Calculated properties

gaseous SnF(hmds), name: (bis(trimethylsilyl)amido)fluorotin by ωB97X-D3(BJ) -> Sn–F distance 1.965 Å, Sn–N distance 2.025 Å, F–Sn–N angle 96 °